Calculated properties

With r2SCAN+rVV10 with HSE06 band edges, we obtain for Pd(001) on ZrSiO4(101) (zircon structure) an electron injection barrier of 3.55 eV.